KNaTiF6 [F-43m, cubic], K-site Rb, substituted fraction x = 1/4 by PBE => lattice constant a 8.441 Å, mean distance from the doped site to its 12 nearest neighbours 3.028 Å, change in volume per atom 0.937 %